{"formula": "vulcanite cupric telluride", "sg": "Pmmn, #59", "case": "2D sheet, 2-layer-thick film", "xc": "rVV10", "electronic DOS in a window of about ±0.2 eV centered on the Fermi energy [states/eV per atom]": 0.410}
{"formula": "ordered TiSi0.5Ge0.5", "sg": "Cmmm, #65", "xc": "DFT (PBE)", "electronic DOS in a window of about ±0.2 eV centered on the Fermi energy [states/eV per atom]": 0.582}